{"formula": "orthorhombic V₃AlB₄", "sg": "No. 47", "xc": "r²SCAN", "unscreened intraband plasma energy [eV]": 3.72, "minimum unscreened plasma energy over polarizations [eV]": 2.55, "lowest plasmon frequency [eV]": 22.98, "solar absorptance αs (opaque) [%]": 47, "visible light transmittance of a 10 nm film [%]": 20, "spectral width of the hyperbolic regime [eV]": 0.00}
{"formula": "monoclinic BaPd₂In₂", "sg": "No. 12", "xc": "r²SCAN", "electronic DOS at the Fermi energy [per eV per atom]": 0.49}
{"formula": "WPdPt2", "sg": "P4/mmm", "xc": "r²SCAN", "interband ε2 at 3 eV": 18, "interband ε2 at 5 eV": 7.3}
{"formula": "Ta3VRu2", "sg": "P4/mmm", "xc": "r²SCAN", "modulus of rigidity (G) [GPa]": 99.0, "Young's modulus of elasticity [GPa]": 262, "negative ratio of transverse to axial strain": 0.32, "theoretical density [g/cc]": 14.1, "bulk modulus of elasticity [GPa]": 249, "A^U": 0.10}